At the r²SCAN+SOC level, Nb₄C₃N (Cmmm) (using the Hf₄C₃N cell parameters) shows an electronic DOS in a window of about ±0.2 eV centered on the Fermi energy of 0.281 states/eV per atom. According to DFT-r2SCAN, Mg₂YAg (F4̄3m) has an electronic DOS in a window of about ±0.2 eV centered on the Fermi energy of 0.535 states/eV per atom, a mean Fermi speed of 4.655 10⁵ m/s, a ħω_p (directional average) of 3.850 eV and a ρ_0λ averaged over transport directions of 18.38 10⁻¹⁶ Ω m². According to HSE12s+SOC, TaPd₅ (Cmmm) (+0.8% equibiaxial strain in (010)) has an electronic DOS in a window of about ±0.2 eV centered on the Fermi energy of 0.372 states/eV per atom, a strain-induced change in total energy of 1.542 meV per atom and a half-trace of the in-plane stress tensor (compression negative) of 1.951 GPa. According to TM, HfRh4Zn2Al (P4/mmm) has an electronic DOS in a window of about ±0.2 eV centered on the Fermi energy of 0.211 states/eV per atom. According to PBEsol+SOC, CoPt8 (I4/mmm) has an electronic DOS in a window of about ±0.2 eV centered on the Fermi energy of 1.394 states/eV per atom, a largest local magnetic moment (spin contribution) of 1.998 μB and a maximum absolute local orbital moment of 0.043 μB. At the DFT-HSE06 level, fluorite-type PtSn₂ (Fm3̄m) (-2.4% equibiaxial strain in (110)) shows an electronic DOS in a window of about ±0.2 eV centered on the Fermi energy of 0.272 states/eV per atom, a mean Fermi speed of 10.05 10⁵ m/s, a strain-induced change in total energy of 11.46 meV per atom and a half-trace of the in-plane stress tensor (compression negative) of -3.674 GPa. According to DFT-r2SCAN, InAl₂PAs₂ (Immm) has an electronic DOS in a window of about ±0.2 eV centered on the Fermi energy of 0.347 states/eV per atom. According to HSEsol, MgCu₅ (P6̄2m) has an electronic DOS in a window of about ±0.2 eV centered on the Fermi energy of 0.241 states/eV per atom. At the DFT-PBEsol level, Al₂C (P6₃/mmc) shows an electronic DOS in a window of about ±0.2 eV centered on the Fermi energy of 0.063 states/eV per atom. At the r²SCAN+SOC level, Ti₄IrZn₃ (P4/mmm) shows an electronic DOS in a window of about ±0.2 eV centered on the Fermi energy of 0.723 states/eV per atom. At the DFT-r2SCAN level, Ba₃Zn₂ (P3̄m1) shows an electronic DOS in a window of about ±0.2 eV centered on the Fermi energy of 1.135 states/eV per atom, a ħω_p (directional average) of 3.041 eV, a ħω_p,ab of 3.071 eV, a c-axis unscreened plasma energy of 2.981 eV, a ρ_0λ averaged over transport directions of 18.32 10⁻¹⁶ Ω m² and a ρλ figure of merit for basal-plane transport of 18.20 10⁻¹⁶ Ω m². According to rVV10, ZrReS₂Te₂ (P3m1) has an electronic DOS in a window of about ±0.2 eV centered on the Fermi energy of 0.670 states/eV per atom, a modulus of rigidity (Hill average) of 11.62 GPa, an isotropic Young's modulus in the Voigt–Reuss–Hill (VRH) scheme of 31.96 GPa, an elastic constant C11 of 88.06 GPa, an elastic constant C12 of 67.95 GPa and an elastic constant C13 of 16.64 GPa. According to HSEsol, AlB2-type TiB2 (P6/mmm) has an electronic DOS in a window of about ±0.2 eV centered on the Fermi energy of 0.096 states/eV per atom. According to v2-sregTM, V₆Sn₂O (P3̄m1) (using the Ti₆Sn₂O cell parameters) has an electronic DOS in a window of about ±0.2 eV centered on the Fermi energy of 0.793 states/eV per atom. According to r²SCAN+SOC, In2AsN (P4/mmm) (at 4 GPa) has an electronic DOS in a window of about ±0.2 eV centered on the Fermi energy of 0.389 states/eV per atom and a mean Fermi speed of 5.193 10⁵ m/s. At the MS2 level, V₄SnN₂Se (P6̄m2) shows an electronic DOS in a window of about ±0.2 eV centered on the Fermi energy of 0.524 states/eV per atom, a spin polarisation near the Fermi level of 17.78 % and a largest local magnetic moment (spin contribution) of 0.731 μB. According to r²SCAN+SOC, B11 TiAu (P4/nmm) (under uniaxial strain of +2.4% in the [001] direction, other dimensions fixed) has an electronic DOS in a window of about ±0.2 eV centered on the Fermi energy of 0.511 states/eV per atom, a mean Fermi speed of 4.345 10⁵ m/s, a strain-induced change in total energy of 6.275 meV per atom and a tension-positive uniaxial stress of 4.797 GPa. According to DFT-PBEsol, Nb₂PbC (P6₃/mmc) has an electronic DOS in a window of about ±0.2 eV centered on the Fermi energy of 0.427 states/eV per atom, a modulus of rigidity (Hill average) of 80.03 GPa, an isotropic Young's modulus in the Voigt–Reuss–Hill (VRH) scheme of 206.1 GPa, an elastic constant C11 of 270.7 GPa, an elastic constant C12 of 100.1 GPa and an elastic constant C13 of 118.5 GPa. At the WC level, AlBAsSb (R3m) (remark: doubtful: the cell's symmetry or starting geometry may have kept it from a lower structure) shows an electronic DOS in a window of about ±0.2 eV centered on the Fermi energy of 0.186 states/eV per atom and a mean Fermi speed of 3.953 10⁵ m/s. According to BEEF-vdW, dihafnium silicide (I4/mcm) (-1.2% equibiaxial strain in (001)) has an electronic DOS in a window of about ±0.2 eV centered on the Fermi energy of 0.436 states/eV per atom, a strain-induced change in total energy of 5.529 meV per atom and a half-trace of the in-plane stress tensor (compression negative) of -3.858 GPa. At the DFT-r2SCAN level, AlZn₃ (R3̄m) (-3% equibiaxial strain in (0001)) shows an electronic DOS in a window of about ±0.2 eV centered on the Fermi energy of 0.279 states/eV per atom and a mean Fermi speed of 14.10 10⁵ m/s. At the WC level, MgCaScIn (F-43m) shows an electronic DOS in a window of about ±0.2 eV centered on the Fermi energy of 0.678 states/eV per atom and a mean Fermi speed of 2.928 10⁵ m/s. At the DFT-PBEsol level, Ir2CoNi (C2/m) (+0.75% uniaxial strain along [100]) shows an electronic DOS in a window of about ±0.2 eV centered on the Fermi energy of 1.365 states/eV per atom, a mean Fermi speed of 3.272 10⁵ m/s, a spin polarisation near the Fermi level of -12.09 %, a largest local magnetic moment (spin contribution) of 1.542 μB, a strain-induced change in total energy of 0.974 meV per atom and a tension-positive uniaxial stress of 3.274 GPa. According to DFT-HSE06, YNi3ZnAl (P2/m) has an electronic DOS in a window of about ±0.2 eV centered on the Fermi energy of 0.465 states/eV per atom.